{"compound": "perovskite YTiO3", "space_group": "Pnma", "system": "Ge substituting for O (4-fold site), 1 in 24", "method": "PBEsol", "remark": "doubtful: the moment doesn't fit the electron count, so bands are partly filled on this k-mesh", "density of states within about 0.4 eV of the Fermi energy [states/eV per atom]": 0.417, "spin polarization near the Fermi level [%]": 40.47, "total spin magnetic moment of the cell [Bohr magnetons]": 4.827, "max. atomic spin moment ms [Bohr magnetons]": 0.509}
{"compound": "hexagonal Nb3S4", "space_group": "P6_3/m", "system": "iron atom occupying a niobium lattice site (FeNb), 8.33% Fe", "method": "HISS", "total spin magnetic moment of the cell [Bohr magnetons]": 3.296, "max. atomic spin moment ms [Bohr magnetons]": 3.261}
{"compound": "Sr4BiTe2Br", "space_group": "I4/mmm", "system": "(100) surface, 16.4 Å film", "method": "HSE06", "average nearest-neighbor distance [angstrom]": 3.273, "separation of the film's two opposite outermost atomic planes [angstrom]": 13.55, "shortest nearest-neighbor distance [angstrom]": 3.197}
{"compound": "orthorhombic Co3NiPd", "space_group": "Cmcm", "method": "LDA (VWN)", "magnetic moment [μ_B/atom]": 1.19}